Compound & Case & Method & Result \\
\hline
third transition state in the aqueous cleavage of the Ge-Ge bond of GeH2(GeH3)-GeH3 (a cluster model of germanium) by F⁻ & 2 further explicit waters, etchant at 1 mol/L, direct path with no adduct; at this point: H transfer & ωB97M-V/SMD//B3LYP-D4 & q_IAO(central Ge) 0.71 e; leaving Ge atom charge (IAO) -0.10 e \\
second activated complex formed as water breaks the Ge–Si bond of GeH(SiH3)2-SiH3 (a cluster mimicking SiGe) with the help of NH3 in an aqueous medium & 3 further explicit waters, etchant at 1 mol/L, direct path with no adduct; at this point: H transfer & ωB97M-V/SMD//B3LYP-D4 & q_IAO(central Ge) 0.46 e; leaving Si atom charge (IAO) 0.01 e \\
fourth transition state in the aqueous oxidation of the Ge-Si bond of Ge(OH)3-SiH3 (a cluster model of SiGe) by H2O2 with HCl & 3 further explicit waters, etchant at 1 mol/L, its parts already together, multistep oxidation; at this point: Ge-O forms, O-O breaks and 2 H transfers & ωB97M-V/SMD//B3LYP-D4 & q_IAO(central Ge) 1.02 e; leaving Si atom charge (IAO) 1.02 e; Wiberg index of the developing Ge···O bond 0.36 \\
second intermediate in the aqueous oxidation of the Ge-Si bond of GeH(OH)2-SiH3 (a cluster model of SiGe) by H2O2 with F⁻ & 3 further explicit waters, etchant at 1 mol/L, its parts already together, multistep oxidation; at this point: with the bond broken and nothing in its place & ωB97M-V/SMD//B3LYP-D4 & q_IAO(central Ge) 0.46 e; leaving Si atom charge (IAO) 1.07 e \\